Formula  Space group  Case  Functional  Remark  Computed band gap [eV]  lab value
Na₂LaScSeS₃  Pm  in the Na₂YScSeS₃ lattice  AM05  -  1.53  -
SnS₂  I-42d  -  DFT (r2SCAN)  -  2.37  SnS2 (P-3m1): band gap 2.2 eV (298 K, direct)
HgZn₂S₂Te  P3m1  -  hybrid DFT (HSE06)  -  0.79  -
Au₂HgSiS₃Te  Cm  (001) plane strained biaxially by +2.25%  hybrid DFT (HSE06)  -  0.99  -
Ga₂O₃  R-3  -  DFT (PBEsol)  -  2.66  Ga2O3 (β, C2/m): band gap 4.7 eV
HfGeO4  I41/a  +2.4% uniaxial strain along [100]  DFT (r2SCAN)  -  4.80  -
FrRbAg₂Te₂  P-3m1  pressure: 4.5 GPa  TPSS  -  0.81  -
Sr₄ZrPb₃O₁₂  P-1  (010) plane strained biaxially by -1.6%  HISS  -  2.92  -
Au₂InSnSb₂  R3m  -  HISS  doubtful: it relaxed to a cell whose proportions differ from the given one's by over 8%  0.00  -
Sn₅GeSi₃C₃  P31m  -  hybrid DFT (HSE06)  -  0.00  -
Hf₃CO₂  Immm  (001)-plane biaxial strain: +2%, cell clamped out of plane  HISS+SOC  -  0.00  -
SnSi2Ge  Imm2  -  DFT (r2SCAN)  -  0.21  -
Ni₂B  I4/mcm  +2.4% [001] uniaxial strain, lateral dimensions fixed  AM05  -  0.00  unstrained Ni2B (I4/mcm): band gap 0 eV (metallic, no gap)
NbNi₃  Pm-3m  -  GW (G₀W₀@PBE)  -  0.00  -
CsCaP  P4/nmm  (001)-plane biaxial strain: +1%, cell clamped out of plane  DFT (PBEsol)  -  1.53  -
SrAuIn₂Ge  I4mm  +1% [110] uniaxial strain, lateral dimensions fixed  DFT-LDA  -  0.00  -
Ca₂Zn₂SeS₃  C2  -  hybrid DFT (HSE06)  -  3.28  -
GaAl2BP4  Pmm2  -  DFT (PBEsol)  -  0.78  -
CsK₂I₃  P-3m1  -  DFT (r2SCAN)  -  4.45  -
Cu₃Sb  I4/mmm  in the Ni₃Sb lattice  hybrid DFT (HSE06)  -  0.00  -
ZrRu₂Si  Fm-3m  -  LAK  -  0.53  -
ordered PbSi₁.₅Ge₁.₅  Cm  -  SG4  -  0.00  -
Sr₅MgO₆  C2/m  -  hybrid DFT (HSE06)  -  4.94  -
CuAl₃As₂Se₂  P-4m2  in the CuAl₃As₂Te₂ lattice  HISS  -  1.97  -